Calculated properties

Compound  Symmetry  Case  Theory  Remark  Conduction band minimum below the vacuum level [eV]  observed
beta-SrHN (010)  -  7.8 Å thick film  DFT (LDA)  -  1.32  -
tetragonal As1 Cu1 O4 (110)  I4_1md, no. 109  9.0 Å thick film  DFT-PBEsol  -  7.44  -
rhombohedral Br1 H1 Hf1 Se1  R3m, no. 160  free-standing 2D crystal, 2 monolayers  r²SCAN+D3(BJ)  doubtful  5.18  -
Cs2IrCl4Br2  I4/mmm  (100) surface, 14.8 Å film  DFT-HSE06  doubtful: the cells may be in different spin or electronic states, so their differences needn't come from the stated change  6.01  -
monoclinic beryllium mercury telluride (BeHg4Te5)  Cm, no. 8  (010)-oriented surface, 4.5 Å thick film  HSEsol  -  3.45  -
ZnSe  R3m  (11-20) surface, 4.0 Å film  DFT-HSE06  -  2.90  ZnSe (F-43m): electron affinity 4.09 eV (300 K)
GdFeO3-type BiRhO3 (001)  -  8.0 Å thick film  DFT-HSE06  -  3.34  -
orthorhombic Ag3 P1 Te4 (100)  Pmn2_1, no. 31  13.0 Å thick film  SOGGA  -  3.84  -
tetragonal ordered Ga0.2Al0.8N (100)  I-4, no. 82  7.0 Å thick film  rev-vdW-DF2  -  5.41  -
Cs2MnBr6  -  (111) film, about 12 Å thick (on the ordered crystal's own axes)  DFT-r2SCAN  -  5.40  -
cubic sodium calcium phosphide (NaCaP)  F-43m, no. 216  (110)-oriented surface, 9.5 Å thick film  DFT-PBEsol  -  2.53  -
rhombohedral silver chloride (AgCl)  R3m, no. 160  (11-20)-oriented surface, 8.4 Å thick film  rev-vdW-DF2  -  4.97  AgCl (Fm-3m): electron affinity 3 eV
Ga2Al3P5  C2  (100) surface, 4.3 Å film  TASK  -  4.17  -
orthorhombic barium calcium silicide (BaCaSi)  Pnma, no. 62  (100)-oriented surface, 16.9 Å thick film  DFT-HSE06  -  3.58  -
hexagonal ordered InSe0.5S0.5  P6_3mc, no. 186  free-standing 2D crystal, 1-layer  HISS  doubtful  4.20  -
monoclinic ordered Hf0.8Ti0.2S0.2Se1.8  Cm, no. 8  free-standing 2D crystal, 2 monolayers  HSEsol  -  5.17  -
monoclinic S5 Sn1 Te1 W2  Cm, no. 8  free-standing 2D crystal, 2 monolayers  HISS  doubtful  5.57  -
ordered In0.75Ga0.25Te0.125Se0.875  -  free-standing 2D crystal  DFT-r2SCAN  doubtful  4.11  -
monoclinic Bi1 La1 O2 Se1 (010)  P2_1/m, no. 11  6.1 Å thick film  DFT-HSE06  -  1.88  -
GaAl3PSb3  R3m  (11-20) surface, 10.6 Å film  DFT-HSE06  -  4.14  -
Cs6AlSb3  P21/m  (010) surface, 6.4 Å film  DFT-HSE06  -  1.32  -
monoclinic F2 O3 Sr4 (001)  C2/m, no. 12  15.3 Å thick film  DFT-PBEsol  -  1.30  -
monoclinic S7 Se1 Sn3 Ti1  Pm, no. 6  free-standing 2D crystal, 1-layer  r²SCAN+D3(BJ)  -  5.90  -
GaB2P3  Imm2  (100) surface, 5.1 Å film  DFT-HSE06  -  5.52  -